First-principles data

Within hybrid DFT (HSE06), Ge incorporated on the Ga sublattice in GaAl₃P₃As (No. 8) (1 in 4) is found to have a calculated widest gap near the Fermi level of 2.057 eV and a calculated gap between filled and empty levels of 0.000 eV.
MnFe₂Ni₄Ga intermetallic (No. 38) was studied in DFT (r2SCAN), where its Poisson's ratio (Hill average) equals 0.378, its longitudinal speed of sound in a polycrystal equals 5.230 km/s, its transverse speed of sound in a polycrystal equals 2.318 km/s and its elastic Debye temperature equals 342.2 K.
Within DFT (r2SCAN), the (10-10) surface of Co2Ga2Ge (P-3m1) (10.2 Å film) is found to have a mean distance to the nearest neighbour of 2.371 Å, a distance between the film's outermost nuclei of 9.097 Å and a shortest distance between two atoms of 2.271 Å.
Te incorporated on the S sublattice in lanthanum palladium sulfide LaPd₃S₄ (No. 223) (1 in 16) was studied in GAM, where its calculated gap between filled and empty levels equals 0.000 eV.
Within evGW@r2SCAN, AgHgSCl (No. 51) (remark: doubtful: the step to a band edge, which was taken from another method's bands, may not hold here) is found to have a calculated band gap of 3.02 eV.
Within DFT-PBEsol, CaAuInGa intermetallic (No. 36) is found to have a density of states within about 0.2 eV of the Fermi level of 0.325 states/eV per atom.
Within MACE-MPA-0+D3(BJ) (machine-learned potential), As incorporated on the P sublattice (site 2 of 2) in mercury phosphide HgP₂ (No. 8) (1 in 24) is found to have a substitution energy of 0.06 eV.
The (110) surface of Mg₃Sc₄Hf intermetallic (No. 123) (4.5 Å film) was studied in DFT-PBEsol, where its surface energy equals 1.16 J/m².
Within DFT-PBEsol, the (110) surface of NbRhSb (F-43m) (10.9 Å film) is found to have a density of states within about 0.2 eV of the Fermi level of 0.793 states/eV per atom, a spin polarisation near the Fermi level of 12.26 % and a largest spin moment on one atom of 0.080 μB.
Within PET-OMat-S (machine-learned potential), MnAsSe (No. 14) is found to have a lowest optical phonon at the zone centre (negative if imaginary) of 85.63 cm⁻¹.
The (110) surface of HfTiNbSn intermetallic (No. 99) (9.9 Å film) was studied in DFT-PBEsol, where its surface energy equals 1.70 J/m².
Within PET-MAD-S 1.6 (machine-learned potential), GaAl₃P₂As₂ (No. 156) is found to have a volume of 21.7 Å³ per atom.
A sheet of SiP (No. 160) (4 layers) was studied in DFT (LDA), where its electron effective mass equals 0.25 electron masses.
Within PET-OMat-S (machine-learned potential), SrMgAg intermetallic (No. 129) (remark: without LO-TO splitting) is found to have a highest zone-center phonon of 209 cm⁻¹.
A neutral O vacancy (site 2 of 4) in Cu2ZnO4 (R3m) (28-atom cell, from the pure elements) was studied in DFT (r2SCAN), where its formation energy equals 0.26 eV.
the strontium indium oxide SrIn₂O₄ (No. 227) was studied in SOGGA11, where its formation energy equals -1.58 eV per atom.
Ta2IrRu5Si4 (I4/mmm) was studied in OFR2, where its density of states within about 0.4 eV of the Fermi level equals 0.503 states/eV per atom and its energy of mixing from TaRu3Si2 and TaIr3Si2 in the P4/mmm structure equals -5.016 meV/atom.
A neutral missing Mg atom (site 2 of 3) in Mg₅Y₃ intermetallic (No. 65) (32-atom cell, Y-rich) was studied in BEEF-vdW (remark: doubtful: it includes the strain energy of another functional's geometry), where its formation energy equals 1.30 eV.
K₂SnSeTe (No. 11) was studied in hybrid DFT (HSE06), where its calculated widest gap near the Fermi level equals 1.254 eV and its calculated gap between filled and empty levels equals 1.254 eV.
Ga incorporated on the Zn sublattice (site 1 of 2) in magnesium beryllium zinc telluride MgBeZn₂Te₄ (No. 156) (1 in 8) was studied in DFT-PBEsol (remark: doubtful: the moment doesn't fit the electron count, so bands are partly filled on this k-mesh), where its calculated widest gap near the Fermi level equals 0.720 eV and its calculated gap between filled and empty levels equals 0.000 eV.
spinel Mg₂VO₄ was studied in DFT-PBEsol, where its magnetic moment equals 0.14 μB per atom.
Within DFT (r2SCAN), Ba substituting for Sr (site 3 of 3) in Sr5Au4Ge (P4/mmm) (1 in 20) is found to have a substitution energy of 0.08 eV.
The (110) surface of chalcopyrite AgInSe2 (I-42d) (4.3 Å film) was studied in WC (remark: doubtful: it includes the strain energy of another functional's geometry), where its surface energy equals 0.30 J/m².
Within DFT (r2SCAN), the (11-20) surface of AuSn₂Bi intermetallic (No. 166) (4.2 Å film) is found to have a mean distance to the nearest neighbour of 2.807 Å, a distance between the film's outermost nuclei of 3.339 Å and a shortest distance between two atoms of 2.748 Å.